Simulation summary

formula  space group  system  functional  remark  result
amorphous InGaZnO4 of low density (5.24 g/cm³)  -  Ga atom (neighbours O at 1.80, 1.85, 1.87 and 1.99 Å; nearest metal Zn at 2.86 Å; 2.53 Å from the defect) at an O vacancy (charge +2; the missing O was bonded to 1 In, 1 Ga and 1 Zn; nearest metals In at 1.8 Å, Zn at 2.1 Å, Ga at 2.5 Å, Zn at 2.8 Å and Zn at 3.1 Å)  HSE06 ΔSCF on r²SCAN geometries  not checked against measurements; a learned potential made the glass; includes a lasting rearrangement of the glass; without the cell's charged background, about 0.2 eV higher per unit of positive charge  Ga 2p BE shift vs. mean Ga BE of the defect-free film 0.50 eV
wurtzite GaN  P63mc  S on N's site, charge +1, atom: Ga with 3 N at 1.91 Å and 1 S at 2.25 Å, 2.3 Å from the defect  HSE06 ΔSCF on r²SCAN geometries  such values missed their lab check, which had only other elements  Ga 2p XPS chemical shift relative to the defect-free host 0.75 eV
amorphous form of Ga2O3  -  nearest metal to an H on metal at an O vacancy holding one H (charge -1; with two electrons trapped on metals)  HSE06 ΔSCF on r²SCAN geometries  not checked against measurements; a learned potential made the glass; without the cell's charged background, about 0.2 eV higher per unit of positive charge; some sites include a lasting rearrangement of the glass; most sites are probably less stable than at charge +1  ΔE_B(Ga 2p) relative to the Ga average in the defect-free film (mean of 10 sites where the atom is Ga) -0.10 eV; lowest Ga 2p binding energy shift among 10 Ga sites with respect to the Ga average in the defect-free film -0.57 eV; highest gallium 2p binding-energy shift among the 10 sites occupied by gallium, with that element's mean in the defect-free film taken as zero 0.43 eV; mean core-level binding-energy shift ΔE_B of Ga 2p (3 sites bonded to 3 O and 1 H, zero at the Ga average of the defect-free film) -0.11 eV; mean core-level binding-energy shift ΔE_B of Ga 2p (7 sites bonded to 4 O and 1 H, zero at the Ga average of the defect-free film) -0.10 eV
amorphous In-Ga-Zn oxide (In:Ga:Zn = 1:3:2)  -  Ga atom (neighbours O at 1.85, 1.89, 1.97 and 2.20 Å; H at 1.71 Å; nearest metal Ga at 2.82 Å; 1.71 Å from the defect) at an O vacancy holding one H (charge +1; as H on metal; the missing O was bonded to 1 In, 1 Ga and 1 Zn; nearest metals Zn at 1.7 Å, Ga at 2.0 Å, In at 2.6 Å, Ga at 3.1 Å and Ga at 3.2 Å)  HSE06 ΔSCF on r²SCAN geometries  not checked against measurements; a learned potential made the glass; without the cell's charged background, about 0.2 eV higher per unit of positive charge  Ga 2p BE shift vs. mean Ga BE of the defect-free film 0.44 eV
amorphous InGaO_x (In/Ga = 1/5)  -  Ga atom (with a share of the trapped electrons; neighbours O at 1.84, 1.87 and 1.93 Å; nearest metal Ga at 2.43 Å; 4.58 Å from the defect) at an O vacancy holding one H (charge -1; as H on metal; the missing O was bonded to 3 Ga; nearest metals Ga at 1.9 Å, Ga at 2.0 Å, Ga at 2.6 Å, Ga at 3.2 Å and Ga at 3.4 Å)  HSE06 ΔSCF on r²SCAN geometries  not checked against measurements; a learned potential made the glass; metals trap two of the electrons, and in HSE06 such forms are almost never as stable as charge +1; without the cell's charged background, about 0.2 eV higher per unit of positive charge  Ga 2p BE shift vs. mean Ga BE of the defect-free film -0.34 eV
amorphous GaZnO_x (Ga/Zn = 5/1)  -  Ga atom (neighbours O at 1.85, 1.88 and 1.93 Å; H at 1.64 Å; nearest metal Ga at 3.06 Å; 1.64 Å from the defect) at an O vacancy holding one H (charge +1; as H on metal; the missing O was bonded to 2 Ga and 1 Zn; nearest metals Ga at 1.9 Å, Ga at 2.0 Å, Ga at 3.2 Å, Ga at 3.3 Å and Zn at 3.5 Å)  HSE06 ΔSCF on r²SCAN geometries  not checked against measurements; a learned potential made the glass; without the cell's charged background, about 0.2 eV higher per unit of positive charge  Ga 2p BE shift vs. mean Ga BE of the defect-free film 0.05 eV
amorphous In-Ga-Zn-O (In:Ga:Zn = 2:1:1)  -  Ga atom (neighbours O at 1.84, 1.88, 1.88 and 1.93 Å; nearest metal In at 3.16 Å), defect-free, quenched sample 6  HSE06 ΔSCF on r²SCAN geometries  not checked against measurements; a learned potential made the glass  Ga 2p BE shift vs. mean Ga BE of the defect-free film 0.18 eV
amorphous In-Ga oxide (In:Ga = 1:1)  -  Ga atom (neighbours O at 1.82, 1.86 and 1.96 Å; H at 1.61 Å; nearest metal Ga at 2.86 Å; 1.61 Å from the defect) at interstitial H (charge -1; as H on metal; nearest metals Ga at 1.6 Å, Ga at 2.0 Å, Ga at 2.8 Å, In at 3.2 Å and In at 3.2 Å)  LAK ΔSCF on r²SCAN geometries  not checked against measurements; a learned potential made the glass; usually not the lowest form at this charge; without the cell's charged background, about 0.2 eV higher per unit of positive charge  Ga 2p BE shift vs. mean Ga BE of the defect-free film -0.23 eV